DFT results

an SnS-type monolayer of SiGeS2 (Si and S above, Ge and S below), in a form with no polar shift, on the polar form's lattice by LDA (remark: not checked against measurements; the gap closes away from the polar form, so it's sensitive to the k-mesh) -> ΔE vs. the polar structure 507.06 meV per 4-atom cell
an SnS-type monolayer of SnTe, at +2% biaxial strain, in a form that is relaxed from a start with the two planes slid opposite ways, and the metals close together between the chalcogens, on the polar form's lattice by r²SCAN (remark: not checked against measurements) -> ΔE vs. the polar structure 135.83 meV per 4-atom cell